First-principles data

At the PBEsol on HSE06 geometries level, Hf-site Sc adjacent to O-site F (ScHf–FO) in ordered Hf0.5Zr0.5O2 (space group Pc, monoclinic) (polar orthorhombic phase, Hf and Zr in alternate (001) planes, charge +1, spin 1/2, on the O site with 2 Hf and 1 Zr at a mean 2.11 Å, about C1 symmetry, nucleus: Sc with 6 O at 2.07 to 2.25 Å and 1 F at 2.15 Å, part of the defect, 2.25 Å from the atom with the most spin) (remark: a lower, rearranged state exists) shows a Voronoi atomic spin population ρ of -0.007 electrons. According to r2SCAN on HSE06 geometries, Si-site Re (ReSi) in 4H-silicon carbide (4H polytype, charge +1, spin 1, on the quasi-cubic site of Si, about C3v symmetry, nucleus: Si with 4 C at 1.87 to 1.91 Å, 3.09 Å from the atom with the most spin, mean of 3 alike) has a Voronoi atomic spin population ρ of 0.024 electrons. At the PBEsol on HSE06 geometries level, Ir in an interstitial position (Ir_i) in monoclinic hafnium oxide (space group P21/c, monoclinic) (charge +2, spin 1/2, about Ci symmetry, nucleus: Hf with 7 O at 2.04 to 2.26 Å, 3.78 Å from the atom with the most spin, mean of 2 alike) shows a Voronoi atomic spin population ρ of -0.001 electrons. At the r2SCAN on HSE06 geometries level, substitutional O adjacent to substitutional B (OC–BC) in cubic diamond (carbon) (charge -2, spin 1/2, about C1 symmetry, nucleus: C with 3 C at 1.47 to 1.49 Å, with the most spin) shows a Voronoi atomic spin population ρ of 0.573 electrons. At the PBEsol on HSE06 geometries level, Co on La's site in hexagonal La2O3 (space group P-3m1) (charge 0, spin 2, about Cs symmetry, nucleus: La with 7 O at 2.37 to 2.83 Å, 3.95 Å from the atom with the most spin, mean of 2 alike) shows a Voronoi atomic spin population ρ of 0.007 electrons. At the PBEsol on HSE06 geometries level, Zr-site Ta adjacent to Zr-site Si (TaZr–SiZr) in baddeleyite (zirconia) (charge 0, spin 1/2, about C1 symmetry, nucleus: Si with 3 O at 1.66 to 1.69 Å, part of the defect and with the most spin) (remark: this charge is never the stable one) shows a Voronoi atomic spin population ρ of 0.558 electrons. At the HSE06 hybrid DFT level, Pt on Si's site next to Sn on Si's site in diamond cubic Si (space group Fd-3m) (charge -1, spin 1/2, about C1 symmetry, nucleus: Si with 4 Si at 2.36 Å, 5.9 Å from the atom with the most spin, mean of 2 alike) (remark: sensitive to the k-mesh) shows a Voronoi atomic spin population ρ of 0.032 electrons, a s-orbital spin population in the atom's PAW sphere of 0.004 electrons, a net p-electron spin within the atom's projector augmented-wave sphere of 0.011 electrons and a d-projected spin magnetization within the atom's PAW sphere of 0.001 electrons. According to PBEsol on HSE06 geometries, Y-site Cu (CuY) in cubic yttrium oxide (charge +1, spin 1/2, on the Y site with 6 O at a mean 2.28 Å, about C1 symmetry, nucleus: Y with 6 O at 2.21 to 2.44 Å, 2.33 Å from the atom with the most spin) has a Voronoi atomic spin population ρ of -0.007 electrons.